DFT results

compound  case  method  remark  Cr–C bond-stretching force constant k (2 closest C among the neighbours of Cr and of its original site) [eV/Å²]  Cr–C bond-stretching force constant (3rd closest C atom among the neighbours of Cr and of its original site) [eV/Å²]  Cr–Si bond-stretching force constant k (2 closest Si among the neighbours of Cr and of its original site) [eV/Å²]  Cr–Si bond-stretching force constant (3rd closest Si atom among the neighbours of Cr and of its original site) [eV/Å²]  radial force constant for the 4th shortest Cr–Si contact (counting Si atoms neighbouring Cr or its unrelaxed site) [eV/Å²]  Cr–Si stretching force constant for the 5th to 6th nearest Si among the neighbors of Cr and of its initial site [eV/Å²]
3C-carborundum  Cr substitutional on C (Cr_C), charge +2, 2 unpaired electrons, Cr relaxed off the site, like an interstitial beside a vacancy  PBEsol  from a small supercell, whose images affect the defect strongly; the force constants are rough; sensitive to a small gap between the defect's levels  8.6  8.7  11.7  10.8  7.3  6.2